Computed values

| Compound | Symmetry | System | Theory | Remark | Result |
|---|---|---|---|---|---|
| h-boron nitride | - | ε_[1-100] = -2.4%, uniaxial | GFN1-xTB (tight binding) | - | energy relative to the unstrained structure 13.19 meV atom⁻¹; uniaxial stress σ (positive in tension) -19.24 GPa |
| trirutile WV₂O₆ | - | ε_[100] = -1.5%, uniaxial | PET-OMat-S (machine-learned potential) | - | energy relative to the unstrained structure 1.140 meV atom⁻¹; uniaxial stress σ (positive in tension) -2.154 GPa |
| Y₃Lu₃Ta₂O₁₄ | C2, No. 5 | applied [010]–[001] shear of +3.6% | MACE-MPA-0 (machine-learned potential) | - | energy relative to the unstrained structure 5.182 meV atom⁻¹; τ 3.465 GPa |
| Tl₂Ni₃Se₄ | Fmmm, No. 69 | applied [010]–[100] shear of +3.6% | r2SCAN | - | energy relative to the unstrained structure 1.310 meV atom⁻¹; τ 0.517 GPa |
| SrPd₄O₈ | R-3m, No. 166 | under biaxial strain of +1.5% in the (0001) plane | BEEF-vdW | - | energy relative to the unstrained structure 4.057 meV atom⁻¹; half-trace of the in-plane stress tensor (compression negative) 2.720 GPa |
| CaS₂C₂O₆F₆ | R-3, No. 148 | under biaxial strain of +2.4% in the (0001) plane | r²SCAN+D3(BJ) | doubtful: the pseudopotential, basis or grid may have caused an error | energy relative to the unstrained structure -0.695 meV atom⁻¹; half-trace of the in-plane stress tensor (compression negative) 0.201 GPa |
| SiO₂ (silicon dioxide) | I4₁/amd, No. 141 | ε_[100] = +1%, uniaxial | MACE-MPA-0 (machine-learned potential) | - | energy relative to the unstrained structure 0.733 meV atom⁻¹; uniaxial stress σ (positive in tension) 1.157 GPa |
| Co₂Ga₂Ge | P-3m1, No. 164 | under biaxial strain of +2% in the (0001) plane | r2SCAN | doubtful | energy relative to the unstrained structure 10.72 meV atom⁻¹ |
| AlAgF₆ | R-3, No. 148 | ε_[0001] = -1%, uniaxial | r2SCAN | doubtful | energy relative to the unstrained structure 0.359 meV atom⁻¹ |
| InGa₅P₆ | Pmm2, No. 25 | applied [100]–[010] shear of +1.5% | GFN1-xTB (tight binding) | - | energy relative to the unstrained structure 0.412 meV atom⁻¹; τ 0.388 GPa |
| antiperovskite Ca₃SnO | Pm-3m, No. 221 | ε_[111] = -1.5%, uniaxial | MACE-MPA-0 (machine-learned potential) | - | energy relative to the unstrained structure 2.040 meV atom⁻¹; uniaxial stress σ (positive in tension) -1.882 GPa |
| Hg₇Se₅Te₂ | R3m, No. 160 | under biaxial strain of -0.75% in the (0001) plane | r2SCAN | - | energy relative to the unstrained structure 0.913 meV atom⁻¹; half-trace of the in-plane stress tensor (compression negative) -0.595 GPa |